We ran MACE-MPA-0 (machine-learned potential) on Ga$_4$Pt$_2$RhBa (No. 166) (remark: without LO-TO splitting) and found that its highest phonon wavenumber at q = 0 (without LO–TO splitting) is 174 cm^-1. When Ca2MgRh3 (P63/mmc) is calculated with MACE-MPA-0 (machine-learned potential) (remark: without LO-TO splitting), the highest phonon wavenumber at q = 0 (without LO–TO splitting) is 296 cm^-1. When Mg$_3$Bi$_2$ (magnesium bismuthide) (No. 167) is calculated with PET-MAD-S 1.6 (machine-learned potential) (remark: without LO-TO splitting), the highest phonon wavenumber at q = 0 (without LO–TO splitting) is 256 cm^-1. We ran MACE-MPA-0 (machine-learned potential) on RuCoCu2Al6 (P3m1) (remark: without LO-TO splitting) and found that its highest phonon wavenumber at q = 0 (without LO–TO splitting) is 364 cm^-1. When CoTa$_5$ (No. 65) is calculated with EAM (force field) (remark: without LO-TO splitting), the highest phonon wavenumber at q = 0 (without LO–TO splitting) is 190 cm^-1. When Sc6SiS5 (C2/m) is calculated with GGA-PBEsol (remark: without LO-TO splitting), the highest phonon wavenumber at q = 0 (without LO–TO splitting) is 383 cm^-1. When CaMgLa2 (P4/mmm) is calculated with GGA-PBEsol (remark: without LO-TO splitting), the highest phonon wavenumber at q = 0 (without LO–TO splitting) is 208 cm^-1. When GaNi$_2$Sc$_4$Ge$_4$ (No. 12) is calculated with GGA-PBEsol (remark: without LO-TO splitting), the highest phonon wavenumber at q = 0 (without LO–TO splitting) is 284 cm^-1. When Rb$_2$Cs$_2$OAt$_2$ (No. 139) is calculated with PET-MAD-S 1.6 (machine-learned potential) (remark: without LO-TO splitting), the highest phonon wavenumber at q = 0 (without LO–TO splitting) is 225 cm^-1. We ran GGA-PBEsol on ordered Ga$_{0.5}$Al$_{0.5}$As$_{0.5}$Sb$_{0.5}$ (No. 26) (remark: without LO-TO splitting) and found that its highest phonon wavenumber at q = 0 (without LO–TO splitting) is 349 cm^-1. When Ti$_2$Ga$_2$O$_7$ (No. 14) is calculated with MACE-MPA-0 (machine-learned potential) (remark: without LO-TO splitting), the highest phonon wavenumber at q = 0 (without LO–TO splitting) is 955 cm^-1. When CuTaTi (No. 129) is calculated with MACE-MPA-0 (machine-learned potential) (remark: without LO-TO splitting), the highest phonon wavenumber at q = 0 (without LO–TO splitting) is 247 cm^-1.